Formula	Symmetry	Method	Formation energy [eV/atom]
Ag3Au2In5Se10	Cm, monoclinic	r2SCAN+rVV10	-0.43
NaEuO2	I41/amd	r²SCAN	-2.57
Rb2NiPdF6	P4/mmm, tetragonal	r2SCAN+U	-2.40
K2CrO2	Immm, orthorhombic	r²SCAN	-1.56